{"compound": "Ta", "space_group": "Im-3m", "system": "in tension along [221], other stresses relaxed", "method": "DFT (r2SCAN)", "interatomic distance for the most elongated Ta–Ta neighbor pair under 12.5% tensile strain [Å]": 3.185, "interatomic distance for the most elongated Ta–Ta neighbor pair under 15% tensile strain [Å]": 3.267, "interatomic distance for the most elongated Ta–Ta neighbor pair under 17.5% tensile strain [Å]": 3.340, "interatomic distance for the most elongated Ta–Ta neighbor pair under 20% tensile strain [Å]": 3.411}